Simulation summary

Task: estimate the PBE0-D3(BJ)//ωB97X-D3(BJ) result for the gas-phase dissociation AlMe2(GeH3) → AlMe(GeH3) + CH3 (remark: not checked against measurements).
Answer: bond dissociation energy at 0 K 3.31 eV

Q: What does CCSD(T)//ωB97X-D3(BJ) give for the gas-phase dissociative ionization e⁻ + Si(nPr)F2 → Si(nPr)F⁺ + F + 2 e⁻ (remark: not checked against measurements)?
A: The thermochemical threshold energy at 0 K is 13.57 eV.

Q: What does ωB97X-D3(BJ) give for gaseous RhCp(CO)(SMe2)⁻ (doublet, anion of: carbonyl(cyclopentadienyl)(dimethyl sulfide)rhodium)?
A: The Hirshfeld charge on the Rh atom is 0.06 e, the Hirshfeld charge on the cyclopentadienyl ligand is -0.66 e, the Hirshfeld charge on the carbonyl ligand is -0.40 e, the Hirshfeld charge on the dimethyl sulfide ligand is 0.01 e, the Hirshfeld spin population on the Rh atom is 0.69 and the Hirshfeld spin population on the cyclopentadienyl ligand is 0.15.

Task: estimate the rev-vdW-DF2 on r²SCAN+rVV10 geometries result for the reaction B-O + H2O → B-OH + H-O of one molecule with one B-O bond in borosilicate glass with an atomic ratio B:Si = 4:15 (modeled as Si₃₀B₈O₇₂) (one typical scissile bond of 1.36 Å, first coordination shell of the attacked B: 3 O, of the leaving O: 1 B and 1 Si subtending 125°) (remark: not checked against measurements; the glass is a bond-switching model).
Answer: energy of the molecule beside the bond before it reacts (relative to the free gas and the empty glass) -0.37 eV

Q: What does transition-state theory on rev-vdW-DF2//r²SCAN+rVV10 (no better than guessing on published processes) give for the initial uptake of MoCl5 after the inhibitor (dimethylamino)trimethylsilane (100 Pa; a full layer wherever it stays) on bare Mo(110) versus bare amorphous Al2O3 (precursor at 10 Pa) (remark: this method missed its lab check on sticking probabilities; first steps on ideal surfaces, not a film's selectivity; one patch of a glass that a learned potential made; the limits are for a further step that takes 1 s or no time; this approach missed its lab check on selectivity; uptake on Mo(110) may be too high)?
A: The lower limit of log10 of the uptake rate on Mo(110) over that on bare Al2O3 (250 °C) is 0.1, the lower limit of log10 of the uptake rate on Mo(110) over that on bare Al2O3 (400 °C) is 0.8, the lower limit of log10 of the uptake rate on Mo(110) over that on bare Al2O3 (550 °C) is 0.0, the upper limit of log10 of the uptake rate on Mo(110) over that on bare Al2O3 (250 °C) is 6.7, the upper limit of log10 of the uptake rate on Mo(110) over that on bare Al2O3 (400 °C) is 9.2 and the upper limit of log10 of the uptake rate on Mo(110) over that on bare Al2O3 (550 °C) is 1.1.

Q: What does rev-vdW-DF2 on r²SCAN+rVV10 geometries give for one Mg atom on free-standing monolayer h-BN with a four-atom hole (one N and its three neighbours) whose 6 rim atoms each carry one H (remark: not checked against measurements)?
A: The barrier to pass through the sheet from where it lands is 1.88 eV.

Q: What does r²SCAN+rVV10 give for the reaction AsH2C(CH3)3(g) → AsHC(CH3)3* + H* (dissociative adsorption) at the two atoms of one dimer (bare Si and bare Si) on clean Si(001)-(2×1) (in-plane supercell area 2.36 nm²) (remark: this method missed its lab check on barriers)?
A: The activation barrier (from the adsorbed state) is 0.55 eV, the transition-state energy (relative to the separated reactants) is -0.95 eV and the reverse barrier is 1.69 eV.

Q: What does r²SCAN on r²SCAN+rVV10 geometries give for a Pt atom (bonded to 8 C) of intact adsorbed Pt(MeCp)Me3 on bare α-Al2O3(0001) (coverage 0.73 per nm²)?
A: The Bader charge of Pt (ground state) is 0.50 e, the Bader charge of Pt (with the core hole, counting its charge) is 0.47 e and the adsorbate's gain of Bader electrons with the core hole (which overstates the charge transfer) is 0.09.